Simulation summary

| Compound | Theory | Result |
|---|---|---|
| gas-phase ligand exchange MoOCl4 + Al(N(CH3)2)3 → MoO(N(CH3)2)Cl3 + Al(N(CH3)2)2Cl | ωB97X-D3(BJ) | length of the new molybdenum–nitrogen bond in the first reaction product 1.86 angstrom; Mayer bond order (MBO) of the newly formed Mo–N bond in the first product 1.27; Hirshfeld atomic charge of molybdenum in product 1 0.80 e; r_Al–Cl (new bond in product 2) 2.10 angstrom; MBO(Al–Cl) for the new bond in the second product 1.13; Hirshfeld charge of the aluminum atom in the second product 0.57 e |
| protonolysis reaction MoBr₄ + (CH₃)₂NNH₂ → Mo(CH₃N(CH₃)NH)Br₃ + HBr in the gas phase | ωB97X-D3(BJ) | length of the new molybdenum–nitrogen bond in the first reaction product 1.91 angstrom; Mayer bond order (MBO) of the newly formed Mo–N bond in the first product 1.42; Hirshfeld atomic charge of molybdenum in product 1 0.52 e; r_H–Br (new bond in product 2) 1.42 angstrom; MBO(H–Br) for the new bond in the second product 0.99 |